Simulation summary

Q: What does r²SCAN give for HfPt2 in I4/mmm?
A: The V/N is 17.2 Å³ per atom.